Computed values

crystal; space group; theory; result; expt.
R-3c Al2O3(01-12) on Fm-3m Na2Te(110); -; r2SCAN+rVV10 with HSE06 band edges; "valence band discontinuity ΔE_v (positive if higher in Al2O3) -3.02 eV; conduction band discontinuity ΔE_c (positive if higher in Al2O3) 2.45 eV"; -
orthorhombic Mn7C3; Pnma, No. 62; r2SCAN meta-GGA; "theoretical density 6.83 g/cc; energy relative to the most stable decomposition products 86 meV/atom; cohesive energy (E_coh) 4.54 eV per atom; Fermi-level density of states 0.51 per eV per atom"; density 7.356 g/cm³ (X-ray)
cubic CaS(100) grown on cubic MgSe(100); -; r2SCAN+rVV10; "ideal work of separation 1.08 J/m^2; d_min (film–substrate) 2.71 Å; interface dipole potential step ΔV -1.12 eV"; -
cubic Ca(110) grown on cubic ZnS(110); -; r2SCAN+rVV10; "d_min (film–substrate) 2.70 Å; interface dipole potential step ΔV -1.53 eV"; -